* rhombohedral Ge2ZrSnO6 in No. 160, +2% biaxial strain in the (10-10) plane, other dimensions held: LAK mean electron effective mass 0.77 electron masses
* rhombohedral ordered CdS0.75Se0.25 in No. 160: GGA-PBE lattice constant a 4.240 Å, lattice constant c 83.20 Å, density 4.806 g/cm³, mean distance to the nearest neighbour 2.580 Å, shortest distance from S to its first shell of neighbours 2.564 Å, longest distance from S to its first shell of neighbours 2.583 Å
* trigonal Cd2SnSe2Te in No. 156, at 6 GPa: r²SCAN density of states within about 0.2 eV of the Fermi level 0.120 states/eV per atom
* cubic ZnSO4 in No. 216: GGA-PBEsol bulk modulus 77 GPa
* o-HfO2 in No. 29: GGA-PBE calculated smallest direct gap 4.645 eV [measured: HfO2 (phase not stated): smallest direct gap 5.9 eV]
* rhombohedral Al4C2Sn in No. 160, at 2 GPa: LDA density of states within about 0.2 eV of the Fermi level 0.220 states/eV per atom
* WMoGe2Si2 in Amm2, -0.5% biaxial strain in the (001) plane: GGA-PBE volume 14 Å³ per atom
* rock-salt GeS in Fm-3m: LDA+SOC formation energy -0.4 eV per atom [measured: GeS (orthorhombic, Pnma): formation enthalpy -69 kJ/mol, or -0.358 eV/atom]